DFT results

r2SCAN meta-GGA predicts that Cl trapped at a vacancy of Ir in IrSi in Pnma (remark: not checked against measurements; the small cell strains the interstitial, raising its energy) has a log10 of the vacancy concentration per host atom required to trap 50% of the Cl at 100 °C of -45.8, a log10 of the vacancy concentration per host atom required to trap 50% of the Cl at 400 °C of -25.5 and a log10 of the vacancy concentration per host atom required to trap 50% of the Cl at 800 °C of -16.0.
PBEsol on rescaled r2SCAN geometries predicts that Cl bound to the Hf vacancy in HfB2 in #191 (remark: not checked against measurements) has a log10 of the vacancy concentration per host atom required to trap 50% of the Cl at 100 °C of -107.5, a log10 of the vacancy concentration per host atom required to trap 50% of the Cl at 400 °C of -60.1 and a log10 of the vacancy concentration per host atom required to trap 50% of the Cl at 800 °C of -38.1.